First-principles data

rev-vdW-DF2 gives the step in which adsorbed CH3C(C)C(C)CH2 and adsorbed O react to give adsorbed CH2C(C)C(C)CH2 and adsorbed OH on Ru(10-15) (remark: this method missed its lab check) an activation barrier from the separately adsorbed reactants of 1.40 eV.
r²SCAN+rVV10//rev-vdW-DF2 gives the reaction MoCp2* + H* → Mo(Cp)* + CpH* on Mo(321) (remark: the same calculation in rev-vdW-DF2 missed its lab check; the saddle is only one stage's, and another may be higher; the barrier may be far too high, as the path may not begin at the reactant's lowest pose; DFT didn't follow the whole path; the saddle is mainly another motion than the bond's breaking) an activation barrier from the separately adsorbed reactants of 1.59 eV.
optB88-vdW//rev-vdW-DF2 predicts that the step in which adsorbed H2O2 and adsorbed Cl react to give adsorbed OOH and adsorbed HCl on Rh(111) (remark: the same calculation in rev-vdW-DF2 missed its lab check; only an estimate, as no saddle converged; the top lies below the separated reactants or products) has an activation barrier from the separately adsorbed reactants of 1.13 eV.
optB88-vdW//rev-vdW-DF2 gives the reaction Ir(CH2CHCHCH2)(Cp)* + O* → Ir(cyclo[CCHCHCHCH])(CH2CHCHCH2)* + OH* on Ir(211) (remark: the same calculation in rev-vdW-DF2 missed its lab check; the barrier may be far too high, as the path may not begin at the reactant's lowest pose) an activation barrier from the separately adsorbed reactants of 1.25 eV.
RPBE//rev-vdW-DF2 gives TaF5* + Si* → TaF4* + SiF* on Si-terminated TaSi2(10-12) an activation barrier from the separately adsorbed reactants of 0.93 eV.